Simulation summary

| compound | space group | case | method | result |
|---|---|---|---|---|
| AuBi | Pmma | - | DFT-LDA | computed band gap 0.0 eV |
| KHBr2 | I4/mcm | [001]–[100] shear strain: +1.5% | HSE06 hybrid DFT | computed smallest direct gap 5.563 eV; hole mass (harmonic mean over directions) 1.093 m_e; energy relative to the unstrained cell 0.089 meV/atom; shear stress 0.065 GPa |
| ordered Zr0.25Ti0.75V2N | I4mm | - | BEEF-vdW | density of states within about 0.4 eV of the Fermi level 0.859 states/eV per atom |
| Pb3SeTe2 | I4/mmm | - | MGGAC | onset of strong absorption (10 per μm) 1.768 eV; reflectance at 589 nm 50.87 %; refractive index at 589 nm 5.642; extinction coefficient at 589 nm 1.350; refractive index at 193 nm 1.365; extinction coefficient at 193 nm 1.389 |
| rock-salt MgSe | Fm-3m | at 2 GPa | DFT (PBEsol) | volume 20 Å³/atom |
| ordered In0.8Ga0.2P0.6As0.4 | Imm2 | - | r2SCAN meta-GGA | median energy of the optical transitions 4.218 eV |
| ordered IrNiGe1.5Si0.5 | Pm | (010) biaxial strain, ε = +3% | DFT (PBEsol) | density of states within about 0.2 eV of the Fermi level 0.408 states/eV per atom; energy relative to the unstrained cell 15.96 meV/atom; mean in-plane stress, positive in tension 4.768 GPa |
| Hg2SnSiAs4 | I-42m | - | PET-OMat-S (machine-learned potential) | bulk modulus 53 GPa |